Calculated properties

Crystal; Case; Theory; Remark; Result
thermal ALD of TiSi2 on Si-terminated C49-TiSi2(021) (axes a < c < b) from Ti(N(CH3)2)2Cl2, then Si2Cl6, then H2; doses: 10 Pa for 2 s then 100 Pa for 10 s then 100 Pa for 10 s, with 5 s purges; a mean-field microkinetic model on rev-vdW-DF2 (worse than guessing on published processes); "this model missed its lab check; growth from the precursor alone may be false; the model has no sink for the precursor's carbon, so any that stays limits growth; no growth of TiSi2, with solid TiN favoured; that may be false, as this functional puts deposition too far uphill"; "net Si growth per cycle at 100 °C 0.00 atoms/nm²; net Ti growth per cycle at 100 °C 0.00 atoms/nm²; net Si growth per cycle at 200 °C 0.0081 atoms/nm²; net Ti growth per cycle at 200 °C 0.0084 atoms/nm²"
thermal ALD of ZrSi2 on Si-terminated ZrSi2(021) (axes c < a < b) from ZrBr4, then SiH4, then H2; doses: 10 Pa for 2 s then 100 Pa for 10 s then 100 Pa for 10 s, with 5 s purges; a mean-field microkinetic model on r²SCAN+rVV10//rev-vdW-DF2 (worse than guessing on published processes); "this model missed its lab check; some by-products' volatility is assumed; no growth of ZrSi2; that may be false, as this functional puts deposition too far uphill"; "net Si growth per cycle at 400 °C 0.083 atoms/nm²; net Zr growth per cycle at 400 °C 0.041 atoms/nm²"